A surface Cu atom (bonded to 9 Cu, and to I of the adsorbate; level with the adsorbate-free surface's top heavy atom; one of 6 alike) beside reacted BI3 (split into BI (on Cu) and 2 × I (on Cu)) on bare Cu(111) (coverage 1.14 per nm²) was studied in r2SCAN on r2SCAN+rVV10 geometries (remark: other products may be lower), where its Bader charge of Cu (ground state) equals 0.06 e, its Bader charge of Cu (with the core hole, counting its charge) equals 0.57 e and its range of the initial-state Cu 2p3/2 shifts over the like atoms (highest less lowest) equals 0.13 eV.